Calculated properties

Q: What does r2SCAN molecular dynamics give for the recoil ejection of SiBr from the surface of initially bare Si(100), with buckled dimers (p(2×2)), then modified (added Br: 5.1 per nm²) (kick along the outward normal to the group SiBr as a whole, which has 3 Si-Si bonds to the surface and whose Si lies 2.10 Å below the highest atom, 1.18 nm² cell at 0 K, one trajectory after a recoil of 17.2 eV)?
A: The vertical displacement of SiBr at 9.43 fs is 0.52 angstrom, the vertical displacement of SiBr at 19.32 fs is 1.03 angstrom, the vertical displacement of SiBr at 29.53 fs is 1.53 angstrom, the vertical displacement of SiBr at 40.14 fs is 2.00 angstrom, the vertical displacement of SiBr at 53.14 fs is 2.56 angstrom and the vertical displacement of SiBr at 64.96 fs is 3.05 angstrom.